DFT results

CI2Se4 in Pna2_1 / HSE06+D3 / a: 22.30 Å / b-axis length: 4.552 Å / c-axis length: 8.811 Å / ρ: 4.321 g/cc / nearest-neighbor distance averaged over all atoms: 2.178 Å / shortest bond length from I to its first coordination sphere: 2.678 Å
intermetallic Mn2Fe3Al4 in P-3m1, external pressure of 12 GPa / r²SCAN / a: 4.071 Å / c-axis length: 7.500 Å / ρ: 5.945 g/cc / nearest-neighbor distance averaged over all atoms: 2.450 Å
In3GaSb4Se4Te8 in Pm / rev-vdW-DF2 / a: 7.342 Å / b-axis length: 4.200 Å / c-axis length: 19.43 Å / ρ: 6.282 g/cc / nearest-neighbor distance averaged over all atoms: 2.884 Å / lattice angle β of the conventional cell: 99.23 °
Y3Sc2SiTe5 in C2/m, +0.8% (010) biaxial strain / r²SCAN / a: 13.65 Å / b-axis length: 5.983 Å / c-axis length: 8.558 Å / ρ: 5.134 g/cc / nearest-neighbor distance averaged over all atoms: 2.911 Å / shortest bond length from Si to its first coordination sphere: 2.763 Å